First-principles data

Q: What does r2SCAN+rVV10 give for orthorhombic uranyl hydroxide [Cmce] (300 K)?
A: The anharmonic phonon linewidth as a percentage of phonon frequency (weighted by heat capacity) is 2.4.

Task: estimate the r²SCAN result for K2CdCr2O8·2H2O [P-1] (at 300 K).
Answer: anharmonic phonon linewidth as a percentage of phonon frequency (weighted by heat capacity) 4.3

Task: estimate the r²SCAN result for rhombohedral sodium zirconium arsenate [R-3c] (300 K).
Answer: anharmonic phonon linewidth as a percentage of phonon frequency (weighted by heat capacity) 3.9

Q: What does r²SCAN give for trigonal BaAlGeH [P3m1] (600 K)?
A: The anharmonic phonon linewidth as a percentage of phonon frequency (weighted by heat capacity) is 2.6.

Task: estimate the r²SCAN result for orthorhombic Y2P4O13 [C222_1] (300 K).
Answer: anharmonic phonon linewidth as a percentage of phonon frequency (weighted by heat capacity) 3.1

Task: estimate the r2SCAN+rVV10 result for monoclinic Dy(OH)2Cl [P2_1/m] (300 K).
Answer: anharmonic phonon linewidth as a percentage of phonon frequency (weighted by heat capacity) 2.0

Q: What does r²SCAN give for orthorhombic potassium strontium vanadate [P2_12_12_1] (600 K)?
A: The anharmonic phonon linewidth as a percentage of phonon frequency (weighted by heat capacity) is 6.8.

Task: estimate the r²SCAN result for orthorhombic Ga2Al2Sb2O9 [Pbam] (600 K).
Answer: anharmonic phonon linewidth as a percentage of phonon frequency (weighted by heat capacity) 5.5